Computed values

Task: estimate the r2SCAN meta-GGA result for YCoSi (space group Pnma).
Answer: total magnetic moment per atom 0.00 μ_B/atom